Simulation summary

Q: What does rVV10 give for ScInS<sub>3</sub> (space group No. 11) (remark: without LO-TO splitting)?
A: The maximum zone-center phonon frequency (no LO-TO splitting) is 356 1/cm.

Task: estimate the PBEsol result for Cu<sub>2</sub>HgSnS<sub>4</sub> (space group No. 121) (uniaxial strain ∥ [110]: +2%, transverse dimensions constant) (remark: without LO-TO splitting).
Answer: maximum zone-center phonon frequency (no LO-TO splitting) 328 1/cm

Task: estimate the optB88-vdW result for TiRhAs (space group F-43m).
Answer: formation energy -0.85 eV atom⁻¹

Q: What does MS-PBEl give for ZrAl<sub>2</sub>Ge (space group No. 139)?
A: The volume is 17.4 Å^3/atom.